First-principles data

Q: What does r2SCAN give for ScMn2Ga5 in I4/mmm (opposite spins on successive (101) layers) (remark: doubtful: it includes the strain energy of another functional's geometry)?
A: The total energy relative to the ferromagnetically initialized calculation is 206.5 meV per Mn atom.

Q: What does mTASK give for SiI3 in R-3?
A: The directionally averaged hole effective mass (harmonic mean) is 1.938 m0.

Task: estimate the DD-RSH-CAM result for BeHgZnCdS4 in Cm.
Answer: computed bandgap 2.60 eV

Task: estimate the r2SCAN result for Nb3W4Mo in I4/mmm (I4/mmm order with 42% unlike pairs).
Answer: density of states within about 0.4 eV of the Fermi energy 0.511 states/eV per atom and ΔE relative to the P4/mmm configuration -1.254 meV/atom